DFT results

[r2SCAN] MgTiCuZn in F4̄3m, under 20 GPa pressure (remark: without LO-TO splitting): highest phonon wavenumber at q = 0 (without LO–TO splitting) = 360 1/cm